First-principles data

compound  space group  theory  magnetic moment per atom [μ_B/atom]
Ni$_{2}$RuZnGa$_{2}$  Amm2, #38  DFT (r2SCAN)  0.00
orthorhombic CuSe$_{2}$  -  DFT (PBE)  0.00
Tc3Pt  Pm-3m  r²SCAN+rVV10  0.00
1T-TiS$_{2}$  -  rev-vdW-DF2  0.00